First-principles data

At the r2SCAN meta-GGA level, an O atom (bonded to 1 In, 2 Ga and 1 Zn; 2.96 Å from the defect) at interstitial H (charge -1; as H on metal; nearest metals Zn at 1.7 Å, In at 1.9 Å, Zn at 2.6 Å, Ga at 2.8 Å and Ga at 3.0 Å) in amorphous InGaZnO4 (cooled at 270 K/ps) (remark: not checked against measurements; a learned potential made the glass; usually not the lowest form at this charge; without the cell's charged background, about 0.2 eV higher per unit of positive charge; with the core hole its sign may differ) shows an initial-state O 1s core-level shift (CLS) from the mean O binding energy in the defect-free film of 0.25 eV and a change in the atom's initial-state O 1s binding energy on introducing the defect of -0.04 eV.